Calculated properties

An O atom (bonded to 1 In, 1 Ga and 2 Zn; 3.67 Å from the defect) at interstitial H (charge +1; as a hydroxyl; nearest metals Zn at 2.4 Å, In at 2.6 Å, Ga at 2.6 Å, In at 2.8 Å and In at 2.9 Å) in amorphous phase of InGaZnO4 (270 K/ps quench) was studied in LAK on r2SCAN geometries (remark: such values missed their lab check; a learned potential made the glass), where its quadrupole coupling C_Q of ¹⁷O equals -2.14 MHz.

Within HSE06-D3(BJ) on r2SCAN+rVV10 geometries, one NO molecule on free-standing pristine hexagonal bilayer SiO2 (remark: r2SCAN+rVV10 missed its lab check on the few such cases measured) is found to have an adsorption energy (in its physisorption well on the way out, negative if bound) of -0.118 eV, an adsorption energy (in its physisorption well on the way in, negative if bound) of -0.093 eV and an energy relative to the free gas (in its well within the opening) of 0.054 eV.